crystal, space group, system, method, remark, substitution energy [eV]
Al4Cu3LiO8, "C2, monoclinic", "Zn_{Al} defect (site 1 of 3), 1 in 8", MACE-MPA-0 (machine-learned potential), -, 3.60
NbMoSe3Te, P3m1, "Fe substituting for Nb, 1 in 4", LDA, doubtful: it includes the strain energy of another functional's geometry, 0.85
ordered Sn0.2Si0.8C, "P3m1, trigonal", "Al_{Si} defect (site 1 of 4), 1 in 16", PBEsol, doubtful, 1.08
willemite-II Si3N4, -, "S_{N} defect, 1 in 16", r²SCAN+D4, doubtful: it includes the strain energy of another functional's geometry, 5.80
BiSnSbSe4, -, "Cd_{Bi} defect in a sheet, 1 in 4", SCAN, doubtful: it includes the strain energy of another functional's geometry, -0.08
rhombohedral KNbO3, R3m, "Ti substituting for Nb, 1 in 7", MACE-MPA-0 (machine-learned potential), -, 0.51
ordered In0.8Ga0.2As, "Cm, monoclinic", "Hg_{In} defect (site 4 of 4), 1 in 12", r2SCAN, doubtful, 1.52
vacancy-ordered double perovskite SnRb2Br6, "Fm-3m, cubic", "Pb_{Sn} defect, 1 in 4", LDA, doubtful: it includes the strain energy of another functional's geometry, 1.31
Sb4SeTe5, P-1, "Bi substituting for Sb (next to 2 Se and 4 Te), 1 in 12", PBEsol, -, -0.25
ordered Zr0.5Ti0.5N, "P2/m, monoclinic", "O_{N} defect (next to 2 Ti and 4 Zr), 1 in 16", PBEsol, -, -1.57
CSi7, Pmm2, "Al substituting for C, 1 in 4", PBEsol, doubtful, -0.23
ordered W0.25Mo0.75S2, "P-6m2, hexagonal", "Bi_{S} defect (site 1 of 4), 1 in 24", rVV10, -, 3.02
Sn2Na, "C2/m, monoclinic", "In_{Sn} defect (site 2 of 5), 1 in 16", PBEsol, -, 0.18
Ga2SeS, P-6m2, "Sn substituting for Ga (next to 1 Ga and 3 Se), 1 in 16", PBE+D3(BJ), -, 1.57
Sn2SSeTe2, "P3m1, trigonal", "Sb_{Te} defect (site 2 of 2), 1 in 8", PBE+D3(BJ), -, 0.33
ordered Ga0.5Al0.5, "Pm, monoclinic", "Ge_{Al} defect (next to 8 Al and 4 Ga), 1 in 16", MACE-MPA-0 (machine-learned potential), doubtful: it relaxed to a cell whose proportions differ from the given one's by over 8%, 0.29
Al3PSb2, "Cm, monoclinic", "Zn_{Al} defect (next to 2 P and 2 Sb), 1 in 15", PET-OMat-S (machine-learned potential), -, 0.52
Hg2CdTe3, "P3m1, trigonal", "As_{Te} defect (next to 4 Hg), 1 in 12", PBE, -, 0.97
NbHfCN, "R3m, rhombohedral", "Zr_{Hf} defect, 1 in 7", MACE-MPA-0 (machine-learned potential), -, 0.26
BiSnCuAu, "P3m1, trigonal", "In_{Sn} defect, 1 in 9", PBE, -, -0.01
ordered Si0.5Ge0.5, "P-6m2, hexagonal", "N_{Ge} defect, under +0.8% of biaxial strain in the (0001) plane, 1 in 18", SevenNet-l3i5 (machine-learned potential), -, 0.69
PdTeSe, P3m1, "S substituting for Se, 1 in 9", r²SCAN+rVV10, doubtful: it includes the strain energy of another functional's geometry, 0.08
MoTaS3Se, "P3m1, trigonal", "Bi_{S} defect (site 1 of 3), 1 in 12", r²SCAN+rVV10, doubtful: it includes the strain energy of another functional's geometry, 2.57
AlGa2N3, "P6_3mc, hexagonal", "Hg_{Ga} defect (site 1 of 2), 1 in 12", PW91, doubtful: it includes the strain energy of another functional's geometry, 5.01
Cu4KS3, "P4/mmm, tetragonal", "Se_{S} defect (8-fold site), 1 in 12", PBEsol, -, 0.24
WNbS3Te, "P3m1, trigonal", "Ga_{Nb} defect, 1 in 4", rev-vdW-DF2, doubtful: it includes the strain energy of another functional's geometry, 1.97
ordered Mg0.625Zn0.375O, "P-1, triclinic", "Al_{Zn} defect (site 2 of 2), 1 in 6", PBE, doubtful, -1.56
NiCo3Si8, "Cmmm, orthorhombic", "Au_{Co} defect (site 2 of 2), 1 in 6", PBEsol, -, 2.36
GaIn3Se3S, "P3m1, trigonal", "Te_{S} defect, 1 in 4", PBE+D4, doubtful: it includes the strain energy of another functional's geometry, 0.85
ordered Sn0.5Si0.5C, "P3m1, trigonal", "Ga_{Si} defect (site 1 of 2), 1 in 8", LDA, doubtful: it includes the strain energy of another functional's geometry, 1.67
GeSi11, "P1, triclinic", "Ga_{Si} defect (site 4 of 6), 1 in 33", PET-MAD-S 1.6 (machine-learned potential), -, 0.24
MoWS3Te, "P3m1, trigonal", "Cl_{S} defect (site 2 of 3), 1 in 12", rev-vdW-DF2, -, 1.03